Calculated properties

| Crystal | Space group | Theory | Result |
|---|---|---|---|
| FeAlTiO5 | No. 36 | r2SCAN+U | calculated density 4.04 g/cc; E_hull (compound itself excluded from the hull) 35 meV atom⁻¹ |
| Y3Pd4 | No. 148 | r2SCAN | calculated density 7.97 g/cc; E_hull (compound itself excluded from the hull) -8 meV atom⁻¹; crystal binding energy relative to isolated atoms 5.05 eV per atom; D(EF) 0.39 per eV per atom |
| CrB-type vanadium monoboride (010) surface | No. 63 | r2SCAN | E_surf 4.06 J m-2 |
| ScGeO | No. 129 | r2SCAN | shear modulus 26 GPa; E 71 GPa |
| SrPtO3 | Cmcm | HSE06 | computed minimum direct band gap 2.89 eV; calculated density 8.91 g/cc; E_hull (compound itself excluded from the hull) 21 meV atom⁻¹ |
| DySbTe3 | No. 160 | r2SCAN+rVV10 | max. principal κL (300 K, BTE, r2SCAN) 2.95 W m⁻¹ K⁻¹ |
| MgCdSe2 | No. 115 | HSEsol | ion-clamped dielectric constant 5.13; frequency of the lowest Γ-point optical mode 62 cm-1; highest phonon frequency at Γ with the non-analytical term correction 323 cm-1 |
| InAlP2 | No. 115 | DD-r2SCANH with spin-orbit coupling | DD-r²SCANH direct–fundamental gap difference Eg,dir − Eg 0.25 eV |